{"compound": "Ca2CdNSb", "space_group": "P4/mmm", "method": "DFT (PBEsol)", "formation energy from the elements [eV/atom]": -0.8}
{"compound": "KAgZn3S3O", "space_group": "No. 8", "method": "hybrid DFT (HSE06)", "mean interatomic distance between oxygen and its 2 nearest neighbouring atoms [angstrom]": 1.964, "mean interatomic distance between sulfur and its 2 nearest neighbouring atoms [angstrom]": 2.327}